Computed values

MACE-MPA-0 (machine-learned potential) predicts that ferroelectric lithium niobate has an energy relative to the R-3c phase of -33.91 meV/atom. revPBE+D3(BJ) gives In2O3 in Pbcn (remark: doubtful: it includes the strain energy of another functional's geometry) an energy relative to the R-3c phase of 8.63 meV/atom. PBEsol gives YScO3 in Pm-3m an energy relative to the R-3c phase of 389.7 meV/atom.